Calculated properties

[DFT-r2SCAN] one fluorine atom introduced into the amorphous Ru72B28 structure, in one cell, at the highest saddle of the easiest endless path, with nearby atoms B 1.89, Ru 2.11, Ru 2.22, Ru 2.27, Ru 2.28 Å away (remark: a learned potential made the glass; no mode is imaginary here, as the unstable one also moves the host): ω_min of the three F vibrational modes in the frozen-host approximation = 131 cm^-1, middle of the three F normal-mode frequencies in a rigid host = 223 cm^-1, highest of the three normal-mode frequencies of fluorine in a rigid host = 315 cm^-1
[rev-vdW-DF2] the transition state for diffusion of F into the Nb(110) surface, 1.6 F atoms/nm², between its most stable site up to 2.15 Å deep and that 2.15 to 4.3 Å deep: smaller of the two fluorine normal-mode frequencies transverse to the reaction path with the host immobilized = 205 cm^-1, upper transverse-mode frequency of fluorine in the rigid-lattice approximation = 576 cm^-1
[rev-vdW-DF2] subsurface F interstitial at the Sc-terminated ScSi(010) surface, axes c < a < b, the most weakly bound atom of an adsorbed layer of 10.3 F atoms/nm² (6 per cell), with the others left on the surface, most stable site up to 2.15 Å deep (remark: metastable, as a structure with another adatom moved lies lower): F vib. freq. (fixed host, min. of 3 modes) = 151 cm^-1, second lowest of the three F normal-mode frequencies in a rigid host = 160 cm^-1, highest of the three F normal-mode frequencies in a rigid host = 573 cm^-1